Q: What does PBEsol give for GaInN2 [P-4m2, no. 115] (under uniaxial strain of +1.5% in the [001] direction) (remark: without LO-TO splitting)?
A: The highest-frequency Γ mode without LO–TO splitting is 613 cm⁻¹.

Q: What does MACE-MPA-0 (machine-learned potential) give for PtCo3RuSi10 [Imm2, no. 44] (remark: without LO-TO splitting)?
A: The highest-frequency Γ mode without LO–TO splitting is 378 cm⁻¹.

Q: What does PET-OMat-S (machine-learned potential) give for Ge2As2S2Te3 [Cm, no. 8] (remark: without LO-TO splitting)?
A: The highest-frequency Γ mode without LO–TO splitting is 330 cm⁻¹.

Task: estimate the SevenNet-l3i5 (machine-learned potential) result for HfZrMg2O6 [P4/mmm, no. 123] (remark: without LO-TO splitting).
Answer: highest-frequency Γ mode without LO–TO splitting 878 cm⁻¹

Task: estimate the PBEsol result for SrGaGeH [P3m1] (+2% biaxial strain in the (10-10) plane, other dimensions held) (remark: without LO-TO splitting).
Answer: highest-frequency Γ mode without LO–TO splitting 1070 cm⁻¹

Q: What does PBEsol give for Sr2SnTiO6 [I4/m] (remark: without LO-TO splitting)?
A: The highest-frequency Γ mode without LO–TO splitting is 784 cm⁻¹.

Q: What does rVV10 give for NbRuS4 [P-6m2, no. 187] (remark: without LO-TO splitting)?
A: The highest-frequency Γ mode without LO–TO splitting is 381 cm⁻¹.

Task: estimate the EAM (force field) result for AlAuCo [P3m1, no. 156] (remark: doubtful: it relaxed to a cell whose proportions differ from the given one's by over 8%; without LO-TO splitting).
Answer: highest-frequency Γ mode without LO–TO splitting 266 cm⁻¹